First-principles data

Compound, Space group, System, Method, Remark, Result
CaZrN2 (calcium zirconium nitride), R-3m, at 1.5 GPa, DFT (r2SCAN), -, "lowest optical phonon frequency at Γ (imaginary shown as negative) 138.2 cm^-1; average κL at 300 K 14.64 W/m·K; lattice thermal conductivity κ⊥ (normal to c) at 300 K 16.77 W/m·K; κL,c(300 K) 10.38 W/m·K; mean κ_lat of the monoisotopic crystal at T = 300 K 15.08 W/m·K"
intermetallic PdCd2Au, Fmmm, -, hybrid DFT (HSE06), doubtful: it relaxed to a cell whose proportions differ from the given one's by over 8%, average DOS within approximately ±0.4 eV of the Fermi level 0.275 states/eV per atom; maximum zone-centre vibrational frequency of the computational cell 160.2 cm^-1; PdAu3–PdCd3 mixing energy (I4/mmm endmembers as reference) -137.0 meV/atom